DFT results

At the r2SCAN ΔSCF on r2SCAN+rVV10 geometries level, a surface Ti atom (bonded to 5 O, and to O of the adsorbate; 0.7 Å below the adsorbate-free surface's top heavy atom) beside intact adsorbed H2O2 on bare, unpassivated (101) surface of the anatase polymorph of TiO2 (coverage 0.86 × 10¹⁴ cm⁻²) (remark: its calibration, in a metal, may not carry over; less sure for a transition metal in a compound) shows a core-level Ti 2p3/2 binding energy (from the vacuum level of the adsorbate-free surface, calibrated to one measured line) of 463.42 eV.

According to PBEsol ΔSCF on r2SCAN+rVV10 geometries, a Ti atom (in C6H18N3Ti; bonded to 3 N, and to 3 N of the surface) of the adsorbed product of the step N-Ti(NEtMe)3* + NH3 → N-Ti(NH2)(NEtMe)2* + HNEtMe (earlier: Ti(NEtMe)4 binds at N-H and loses NEtMe as HNEtMe) on TiN(111) slab capped by a complete layer of NH in place of the next N plane (coverage 1.08 × 10¹⁴ cm⁻²) (remark: its lab check passed, but had no case like this; an idealized termination; its calibration, in a metal, may not carry over; the product may have lower forms; less sure for a transition metal in a compound) has a core-level Ti 2p3/2 binding energy (from the Fermi level, calibrated to one measured line) of 455.60 eV.